{"formula": "ZnCs3H5", "sg": "I4/mcm", "case": "Au_{Zn} defect, 1/4 substitution", "xc": "LDA", "total spin magnetic moment of the cell [Bohr magnetons]": 0.906, "largest atomic spin magnetic moment [Bohr magnetons]": 0.238}